Calculated properties

hybrid DFT (HSE06) predicts that Co substituting for Au in A15 V3Au (space group Pm-3n) (1 in 8) has a substitutional energy of 0.2 eV.

r2SCAN+SOC gives a strontium-for-barium substitution (4-fold site) in barium yttrium antimonide Ba3YSb3 (space group C2/c) (1/12 substitution) (remark: doubtful: it includes the strain energy of another functional's geometry) a substitutional energy of 0.1 eV.